## rhombohedral Sb2Se3 (R-3m, rhombohedral)
r2SCAN+D4 results
density: 5.83 g/cc
energy relative to the most stable decomposition products: 19 meV/atom
observed: Sb2Se3 (Pnma): density = 5.848 g/cm³

## SiSe(011) (Pnma, orthorhombic)
HSE06, as a correction to r2SCAN+rVV10 results
HSE06 ionisation potential (IP): 4.84 eV
E_vac − E_CBM (HSE06, most stable face): 4.12 eV

## Sc5SiSe5 (C2/m, monoclinic)
DFT-r2SCAN results
density: 4.44 g/cc
energy relative to the most stable decomposition products: 1 meV/atom
cohesive energy of the solid: 5.16 eV per atom
density of states at the Fermi energy: 0.23 per eV per atom

## PrBi7Sn6O24 (P1)
DFT-r2SCAN results
density: 8.28 g/cc
energy relative to the most stable decomposition products: 67 meV/atom

## Ba2ZnSe3 (Pnma, orthorhombic)
DFT-HSE06 results
computed E_gap: 2.6 eV

## Ge4Se9 (Pca21, orthorhombic)
DD-RSH-CAM with r2SCAN's spin-orbit coupling results
computed E_gap: 2.8 eV

## LuSF (R-3m), (01-12) surface
DFT-r2SCAN results
surface energy σ: 0.7 J/m^2

## Ti4O (R-3, rhombohedral)
DFT-r2SCAN results
formation energy: -1.2 eV per atom